At the MACE-MPA-0 (machine-learned potential) level, the (110) surface of CoCuInBi (Pmc21) (12.9 Å film) shows a surface energy of 0.60 J/m2.
According to HSE06 hybrid DFT, the neutral Ti_Si defect in TiSiO4 (titanium orthosilicate) (F-43m) (relative to the pure elements, supercell of 24 atoms) (remark: doubtful: it includes the strain energy of another functional's geometry) has a defect formation energy of -0.36 eV.
At the HSE06 hybrid DFT level, the Fe_Nb defect in Nb2Ba3O7 (I4/mmm) (substituted fraction x = 1/4) shows a density of states within about 0.4 eV of the Fermi level of 0.084 states/eV per atom, a spin polarisation near the Fermi level of -9.53 %, a net spin moment of the cell of 3.995 μB and a largest spin moment on one atom of 3.620 μB.
According to HSE06+D3(BJ), the Sb_Se defect (site 2 of 3) in Pt2HfS3Se3 (P3m1) (substituted fraction x = 1/12) (remark: doubtful: it includes the strain energy of another functional's geometry) has a substitution energy of 2.61 eV.
According to mBEEF, a two-dimensional (2D) nanosheet of PtLaI (P-3m1) (1-layer slab) has an ionization energy of 5.60 eV.
According to DFT (PBEsol), a neutral C interstitial in Ca3MgPd8 (Cm) (36-atom cell, from the pure elements) (remark: doubtful) has a defect formation energy of 2.00 eV.
According to r2SCAN meta-GGA, Ti3VTe6 (R-3) (remark: doubtful: the cell isn't fully relaxed) has a density of states within about 0.4 eV of the Fermi level of 0.579 states/eV per atom, a spin polarisation near the Fermi level of 61.41 % and a largest spin moment on one atom of 2.526 μB.
According to DFT (PBEsol), K5H4F (Immm) has a transverse speed of sound in a polycrystal of 2.679 km/s and an elastic Debye temperature of 318.9 K.
At the PET-OMAD-S (machine-learned potential) level, the neutral V_Ta defect (8-fold site) in CrTa8 (I4/mmm) (tantalum-rich, 27 atoms/cell) shows a defect formation energy of 2.81 eV.
According to HSE06 hybrid DFT, the (010) surface of TiCo (Pnma) (12.2 Å film) has a work function of 4.44 eV.
At the r2SCAN meta-GGA level, Cu3AgCo (I4mm) shows a lattice constant a of 2.611 Å and a lattice constant c of 18.46 Å.
At the r2SCAN+SOC level, SnHgCa(10-10) surface (P63mc) (4.2 Å slab) shows a density of states within about 0.2 eV of the Fermi level of 0.432 states/eV per atom.